DFT results

compound	symmetry	case	functional	remark	top zone-centre optical mode [cm-1]
B2Ru2Tb	No. 139	at the lattice parameters of TbFe2B2	GGA-PBEsol	without LO-TO splitting	537
Ca$_3$VO$_4$	P2/c	-	r²SCAN	without LO-TO splitting	507
ZrTiS$_6$	Pm	+1.8% shear, axes [010] and [001]	r2SCAN+D3(BJ)	without LO-TO splitting	576
orthorhombic CsPbBr3	Pnma	-1.6% uniaxial strain along [010]	GGA-PBEsol	without LO-TO splitting	146
PbSi$_4$C$_5$	Imm2	-	PET-OMat-S (machine-learned potential)	without LO-TO splitting	912
InGa$_7$Se$_6$S$_2$	P3m1	+1% [11$\bar{2}$0] uniaxial strain	r2SCAN+D3(BJ)	without LO-TO splitting	327
TaPd$_2$	Immm	-	PET-OMat-S (machine-learned potential)	without LO-TO splitting	198
CdZn4SeTe4	R3m	-	HSE06	without LO-TO splitting	219
dicopper tin trisulfide (Cu$_2$SnS$_3$)	Imm2	(001) biaxial strain, ε$_∥$ = +2%, ε$_⊥$ = 0	r²SCAN	without LO-TO splitting	331
NiAlGe	F-43m	at 16 GPa	AM05	without LO-TO splitting	357
CdScAsSe	R3m	-	GGA-PBEsol	without LO-TO splitting	264
nickel germanide (NiGe)	P4/nmm	using the NiSi cell parameters	GGA-PBEsol	without LO-TO splitting	335
TiIrCoGe	I-4m2	-	SG4	without LO-TO splitting	298
CuTeF6	Fm-3m	-	GGA-PBEsol	without LO-TO splitting	501
KAgAlF$_6$	C2	-	r²SCAN	without LO-TO splitting	616
RbNaTeCl$_6$	P312	-	r2SCAN+D3(BJ)	without LO-TO splitting	281